Calculated properties

According to r2SCAN+rVV10, SrTl2Po2 (R-3m) has an electron band mass of 0.32 m0.
At the r2SCAN+rVV10 level, C17H16N4 (Pc) shows an electron band mass of 6.40 m0.